First-principles data

Calculations on orthorhombic niobium tungsten silicide Nb₂WSi₆ [C222] with optB88-vdW yield a mean density of states in a window of roughly ±0.2 eV centred on EF of 0.309 states/eV per atom. Calculations on rhombohedral intermetallic BaIr [R-3m] (at a pressure of 6 GPa) with r²SCAN+D3(BJ) yield a mean density of states in a window of roughly ±0.2 eV centred on EF of 0.678 states/eV per atom, a mean Fermi velocity ⟨vF⟩ of 2.795 10⁵ m/s and a maximum site-projected spin moment of 0.000 Bohr magnetons. With PBEsol, we obtain for trigonal Sc₃GeS₂ [P-3m1] a mean density of states in a window of roughly ±0.2 eV centred on EF of 0.457 states/eV per atom, a modulus of rigidity (Hill average) of 53.70 GPa, a VRH Young's modulus of 135.5 GPa, a C11 of 155.3 GPa, a C12 of 54.14 GPa and a C13 of 71.22 GPa. Calculations on Ta2PtPd [Cmmm] with BEEF-vdW yield a mean density of states in a window of roughly ±0.2 eV centred on EF of 0.707 states/eV per atom, a mean Fermi velocity ⟨vF⟩ of 5.079 10⁵ m/s, a modulus of rigidity (Hill average) of 91.09 GPa, a VRH Young's modulus of 239.9 GPa, an isotropic Poisson ratio (VRH) of 0.317 and a polycrystalline P-wave velocity of 4.519 km/s. With r2SCAN, we obtain for tetragonal nickel magnesium germanide NiMgGe [P4/nmm] a mean density of states in a window of roughly ±0.2 eV centred on EF of 0.567 states/eV per atom, a ħω_p (directional average) of 5.814 eV, an intraband plasma frequency ωp (E ∥ ab) of 5.990 eV, an intraband plasma energy for polarisation parallel to the c axis of 5.446 eV, a ρ0λ averaged over transport directions of 9.059 10⁻¹⁶ Ω m² and a bulk resistivity × MFP, basal plane of 8.181 10⁻¹⁶ Ω m². Calculations on tetragonal niobium digermanide [I4/mmm] with rSCAN yield a mean density of states in a window of roughly ±0.2 eV centred on EF of 0.295 states/eV per atom and a mean Fermi velocity ⟨vF⟩ of 7.311 10⁵ m/s. With PBEsol, we obtain for rhombohedral intermetallic Ir₂Ag₃ [R-3m] a mean density of states in a window of roughly ±0.2 eV centred on EF of 0.904 states/eV per atom, a modulus of rigidity (Hill average) of 71.52 GPa, a VRH Young's modulus of 192.4 GPa, a C11 of 377.3 GPa, a C12 of 174.7 GPa and a C13 of 124.0 GPa. With PBEsol, we obtain for Sc4CB [P2/m] (on the lattice of Sc4CN) a mean density of states in a window of roughly ±0.2 eV centred on EF of 1.039 states/eV per atom, a ħω_p (directional average) of 2.908 eV and a ρ0λ averaged over transport directions of 14.01 10⁻¹⁶ Ω m².